Computed values

DFT (LDA) run on ZnTe (zinc telluride) in P6422, substitutional Sn on the Te site (Sn_Te), 1 out of 12 finished: total spin magnetic moment of the cell = 0.006 Bohr magnetons, highest spin moment of any atom = 0.001 Bohr magnetons
GAM run on In3GaAl4As8 in Pm, neutral vacant Al site (Va_Al) (site 1 of 4), 32 atoms/cell (remark: doubtful: the moment doesn't fit the electron count, so bands are partly filled on this k-mesh) finished: total spin magnetic moment of the cell = 1.11 Bohr magnetons, highest spin moment of any atom = 0.248 Bohr magnetons
DFT-r2SCAN run on Cd8Se3Te5 in Cm, substitutional Mn on the Cd site (Mn_Cd) (site 5 of 5), 1 out of 16 finished: total spin magnetic moment of the cell = 5 Bohr magnetons, highest spin moment of any atom = 4.438 Bohr magnetons
DFT-PBEsol run on Cd5ZnS3Se3 in R3, Bi substituting for Se (site 3 of 3), 1 in 12 finished: total spin magnetic moment of the cell = 1 Bohr magnetons, highest spin moment of any atom = 0.232 Bohr magnetons
r2SCAN+rVV10 run on Cu3Nb2O8 in P-1, substitutional Cr on the Cu site (Cr_Cu) (site 1 of 2), 1 out of 6 (remark: not the ground state) finished: total spin magnetic moment of the cell = 7 Bohr magnetons, highest spin moment of any atom = 2.525 Bohr magnetons
WC run on LN-type zinc tin trioxide, substitutional Na on the Sn site (Na_Sn), 25% Na-doped finished: total spin magnetic moment of the cell = 3.002 Bohr magnetons, highest spin moment of any atom = 0.291 Bohr magnetons
vdW-DF2 run on Mo4SSe4Te3 in Cm, neutral Mo-on-Se antisite (site 4 of 4), 24-atom cell finished: total spin magnetic moment of the cell = 2 Bohr magnetons, highest spin moment of any atom = 1.604 Bohr magnetons
TM run on Sr2GeO4 in P21/c, Ga substituting for Ge, 1 in 4 finished: total spin magnetic moment of the cell = 1 Bohr magnetons, highest spin moment of any atom = 0.499 Bohr magnetons
MS-B86bl run on BSF in Amm2, substitutional Br on the S site (Br_S), 1 out of 8 (remark: doubtful: the moment doesn't fit the electron count, so bands are partly filled on this k-mesh) finished: total spin magnetic moment of the cell = 0.596 Bohr magnetons, highest spin moment of any atom = 0.089 Bohr magnetons
OFR2 run on SrBi2S4 in Cmcm, substitutional As on the S site (As_S) (next to 4 Bi), 12.5% As-doped finished: total spin magnetic moment of the cell = 1 Bohr magnetons, highest spin moment of any atom = 0.349 Bohr magnetons
DFT-PBEsol run on Sc4InGa3N8 in P3m1, neutral vacant N site (Va_N) (site 8 of 8), 48 atoms/cell (remark: doubtful: the moment doesn't fit the electron count, so bands are partly filled on this k-mesh) finished: total spin magnetic moment of the cell = 0.875 Bohr magnetons, highest spin moment of any atom = 0.068 Bohr magnetons
r2SCAN+D3(BJ) run on SiC in P3m1, Nb substituting for Si (site 3 of 5), 1 in 35 finished: total spin magnetic moment of the cell = 1 Bohr magnetons, highest spin moment of any atom = 0.424 Bohr magnetons
MVS run on SrCaO4 in C2, substitutional La on the Ca site (La_Ca), 1 out of 9 finished: total spin magnetic moment of the cell = 1 Bohr magnetons, highest spin moment of any atom = 0.473 Bohr magnetons
HSE03 run on In2GaPAs2 in Pm, substitutional Sn on the As site (Sn_As) (site 4 of 4), 1 out of 8 (remark: doubtful) finished: total spin magnetic moment of the cell = 0.015 Bohr magnetons, highest spin moment of any atom = 0.006 Bohr magnetons
r2SCAN+D4 run on pyrite-type SiN2, substitutional Cl on the Si site (Cl_Si), 1 out of 16 finished: total spin magnetic moment of the cell = 1 Bohr magnetons, highest spin moment of any atom = 0.268 Bohr magnetons
DFT-r2SCAN run on RbGeVCl6 in P312, neutral He interstitial defect (He_i), 27 atoms/cell finished: total spin magnetic moment of the cell = 6 Bohr magnetons, highest spin moment of any atom = 2.077 Bohr magnetons
r2SCAN+D3(BJ) run on Sc2ZnSnN4 in Pm, neutral vacant N site (Va_N) (next to 3 Sc and 1 Sn), 32 atoms/cell finished: total spin magnetic moment of the cell = 1 Bohr magnetons, highest spin moment of any atom = 0.069 Bohr magnetons
optB88-vdW run on Na3CrH6 in R-3, substitutional Cd on the Cr site (Cd_Cr), 1 out of 7 (remark: doubtful: the moment doesn't fit the electron count, so bands are partly filled on this k-mesh) finished: total spin magnetic moment of the cell = 18.1 Bohr magnetons, highest spin moment of any atom = 2.896 Bohr magnetons
r2SCAN+D4 run on Cd2OS in Pnma, neutral vacant Cd site (Va_Cd) (4-fold site), 32 atoms/cell (remark: doubtful) finished: total spin magnetic moment of the cell = 0.409 Bohr magnetons, highest spin moment of any atom = 0.064 Bohr magnetons
DFT-PBEsol run on Sr2SnO4 in Cmce, #64, rhenium replacing tin, 1/4 substitution finished: total spin magnetic moment of the cell = 3 Bohr magnetons
DFT-PBEsol run on TeO3 (tellurium(VI) oxide) in P6322, neutral vacant Te site (Va_Te), 48 atoms/cell finished: total spin magnetic moment of the cell = 6 Bohr magnetons, highest spin moment of any atom = 0.809 Bohr magnetons
r2SCAN+rVV10 run on Sn3PO4F3 in P1, H substituting for O (1-fold site), 1 in 12 finished: total spin magnetic moment of the cell = 1 Bohr magnetons, highest spin moment of any atom = 0.046 Bohr magnetons
DFT-r2SCAN run on Cs2LiCrI6 in P-3m1, substitutional Te on the I site (Te_I), 1 out of 18 finished: total spin magnetic moment of the cell = 10 Bohr magnetons, highest spin moment of any atom = 3.200 Bohr magnetons
DFT-r2SCAN run on Mg11MnB4N12 in Amm2, distant pair finished: total spin magnetic moment of the cell = 10 Bohr magnetons, highest spin moment of any atom = 3.950 Bohr magnetons